{"formula": "Ga5BP6", "sg": "Pmm2", "xc": "PBEsol", "bulk modulus K [GPa]": 93}
{"formula": "MoNi2", "sg": "P6/mmm", "xc": "r2SCAN", "bulk modulus K [GPa]": 256}
{"formula": "Mg2HfZrCu4", "sg": "P4/mmm", "xc": "PET-MAD-S 1.6 (machine-learned potential)", "bulk modulus K [GPa]": 98}
{"formula": "Cu1 Ga2 Ti2 Zr1", "sg": "I4/mmm, no. 139", "xc": "MACE-MPA-0 (machine-learned potential)", "bulk modulus K [GPa]": 115}
{"formula": "Mg1 S3 Te3 Zn5", "sg": "P3m1, no. 156", "xc": "PBEsol", "bulk modulus K [GPa]": 56}
{"formula": "Ga2 In1 N2 Sb1", "sg": "Cm, no. 8", "xc": "r2SCAN", "bulk modulus K [GPa]": 101}
{"formula": "zinc silicon nitride", "sg": "R3̄m, no. 166", "xc": "PBEsol", "bulk modulus K [GPa]": 251}
{"formula": "Ga1 I4 Li1 Na2", "sg": "I4/mmm, no. 139", "xc": "PBEsol", "bulk modulus K [GPa]": 19}
{"formula": "Cd1 S3 Sn1", "sg": "Pnma, no. 62", "xc": "PET-OMAD-S (machine-learned potential)", "bulk modulus K [GPa]": 68}
{"formula": "Ge1 S1 Se1 Sn1", "sg": "R3m, no. 160", "xc": "PBEsol", "remark": "doubtful: it relaxed to a cell whose proportions differ from the given one's by over 8%", "bulk modulus K [GPa]": 50}
{"formula": "Ba1 Si1 Sr1", "sg": "Pnma, no. 62", "xc": "PET-OMAD-S (machine-learned potential)", "bulk modulus K [GPa]": 27}
{"formula": "Ge8 Pb1 Si3", "sg": "P3m1, no. 156", "xc": "PET-OMAD-S (machine-learned potential)", "bulk modulus K [GPa]": 63}
{"formula": "Au1 Cu1 Zn1", "sg": "P3m1, no. 156", "xc": "MACE-MPA-0 (machine-learned potential)", "bulk modulus K [GPa]": 121}
{"formula": "B1 scandium monophosphide", "xc": "PET-OMAD-S (machine-learned potential)", "bulk modulus K [GPa]": 99}
{"formula": "HgZn3SeTe3", "sg": "Pmm2", "xc": "LDA", "bulk modulus K [GPa]": 55}
{"formula": "LiBeAs", "sg": "P63mc", "xc": "PET-MAD-S 1.6 (machine-learned potential)", "bulk modulus K [GPa]": 68}
{"formula": "Hg3 Pb1 Te4", "sg": "P4̄3m, no. 215", "xc": "WC", "bulk modulus K [GPa]": 37}
{"formula": "C2 Sb1 V4 Zn1", "sg": "P6̄m2, no. 187", "xc": "PBEsol", "bulk modulus K [GPa]": 165}
{"formula": "Cd6S4TeSe", "sg": "Cm", "xc": "Stillinger-Weber (force field)", "bulk modulus K [GPa]": 56}
{"formula": "Cu3 Ti2", "sg": "C2/m, no. 12", "xc": "PBEsol", "bulk modulus K [GPa]": 147}
{"formula": "Bi1 Ca3 H3 P2 Zn3", "sg": "R3, no. 146", "xc": "PBEsol", "bulk modulus K [GPa]": 56}
{"formula": "Ag2 Ca1 Cl4", "sg": "C2/m, no. 12", "xc": "MACE-MPA-0 (machine-learned potential)", "bulk modulus K [GPa]": 17}
{"formula": "B1 H1 N2 Sr2", "sg": "R3̄m, no. 166", "xc": "PET-MAD-S 1.6 (machine-learned potential)", "bulk modulus K [GPa]": 38}
{"formula": "Co2 P2 Ti1 V1", "sg": "P4̄m2, no. 115", "xc": "PBEsol", "bulk modulus K [GPa]": 204}
{"formula": "B1 Ge1 Na1 O4", "sg": "I4̄, no. 82", "xc": "PBEsol", "bulk modulus K [GPa]": 92}
{"formula": "K1 O1 Rb1", "sg": "R3̄m, no. 166", "xc": "PET-OMat-S (machine-learned potential)", "remark": "doubtful: it relaxed to a cell whose proportions differ from the given one's by over 8%", "bulk modulus K [GPa]": 15}
{"formula": "Au2 In1", "sg": "I4/mmm, no. 139", "xc": "PBEsol", "bulk modulus K [GPa]": 113}
{"formula": "Os1 Y3 Zn2", "sg": "P4/mmm, no. 123", "xc": "optB88-vdW", "bulk modulus K [GPa]": 78}
{"formula": "MgPtTe", "sg": "F-43m", "xc": "PBEsol", "bulk modulus K [GPa]": 99}
{"formula": "As1 Ba4 Bi1 Pb2 Sb2", "sg": "Pm, no. 6", "xc": "PET-MAD-S 1.6 (machine-learned potential)", "bulk modulus K [GPa]": 26}
{"formula": "NbPd", "sg": "Pmma", "xc": "PBEsol", "bulk modulus K [GPa]": 213}
{"formula": "Hg3MgSe4", "sg": "R3m", "xc": "PET-OMat-S (machine-learned potential)", "bulk modulus K [GPa]": 42}